The (010) surface of Ta3B4 (Immm) was studied in r²SCAN, where its surface energy equals 3.74 J m⁻².
Within r²SCAN, the CsTiWO₈As(011̄3) surface (P3) (remark: perhaps lowered by a distortion) is found to have a surface energy of 0.41 J m⁻².